compound  symmetry  case  theory  remark  result
tungsten (W)  Im-3m, cubic  vacancy-trapped boron, vacancies in equilibrium, under 1 bar each of B2H6 and H2, if no compound forms  RPBE on rescaled r2SCAN geometries  not checked against measurements  common logarithm of the equilibrium B-to-host atom ratio in solid solution at 100 °C -28.4; common logarithm of the equilibrium B-to-host atom ratio in solid solution at 400 °C -12.8; common logarithm of the equilibrium B-to-host atom ratio in solid solution at 800 °C -5.5
ruthenium (Ru)  P6_3/mmc, hexagonal  vacancy-trapped boron, vacancies in equilibrium, under 1 bar each of B2H6 and H2, if no compound forms  PBEsol on rescaled r2SCAN geometries  not checked against measurements; beyond the dilute limit, so only a formal value  common logarithm of the equilibrium B-to-host atom ratio in solid solution at 800 °C -1.7
rhodium aluminide (RhAl)  Pm-3m, cubic  B interstitial defect (B_i), under 1 bar each of B2H6 and H2, if no compound forms  PBEsol on rescaled r2SCAN geometries  not checked against measurements  common logarithm of the equilibrium B-to-host atom ratio in solid solution at 100 °C -45.4; common logarithm of the equilibrium B-to-host atom ratio in solid solution at 400 °C -22.8; common logarithm of the equilibrium B-to-host atom ratio in solid solution at 800 °C -12.3
rhodium (Rh)  Fm-3m, cubic  B interstitial defect (B_i), under 1 bar each of B2H6 and H2, if no compound forms  DFT-r2SCAN  this method missed its lab check on heats of solution; beyond the dilute limit, so only a formal value  common logarithm of the equilibrium B-to-host atom ratio in solid solution at 100 °C 8.8; common logarithm of the equilibrium B-to-host atom ratio in solid solution at 400 °C 7.2; common logarithm of the equilibrium B-to-host atom ratio in solid solution at 800 °C 6.5
aluminum (Al)  Fm-3m, cubic  B interstitial defect (B_i), under 1 bar each of B2H6 and H2, if no compound forms  DFT-r2SCAN  this method missed its lab check on heats of solution; beyond the dilute limit, so only a formal value  common logarithm of the equilibrium B-to-host atom ratio in solid solution at 800 °C -1.5
trinickel silicide (Ni3Si)  Pm-3m, cubic  B interstitial defect (B_i), under 1 bar each of B2H6 and H2, if no compound forms  r2SCAN+rVV10 on rescaled r2SCAN geometries  not checked against measurements; beyond the dilute limit, so only a formal value  common logarithm of the equilibrium B-to-host atom ratio in solid solution at 400 °C -1.9; common logarithm of the equilibrium B-to-host atom ratio in solid solution at 800 °C 0.5
cobalt (Co)  Fm-3m, cubic  B interstitial defect (B_i), ferromagnetic, under 1 bar each of B2H6 and H2, if no compound forms  r2SCAN on rescaled RPBE geometries  the same calculation in RPBE missed its lab check on heats of solution; this functional tends to overestimate metals' moments  common logarithm of the equilibrium B-to-host atom ratio in solid solution at 100 °C -11.9; common logarithm of the equilibrium B-to-host atom ratio in solid solution at 400 °C -4.3
ruthenium aluminide (RuAl)  Pm-3m, cubic  B interstitial defect (B_i), under 1 bar each of B2H6 and H2, if no compound forms  RPBE on rescaled r2SCAN geometries  not checked against measurements  common logarithm of the equilibrium B-to-host atom ratio in solid solution at 100 °C -5.6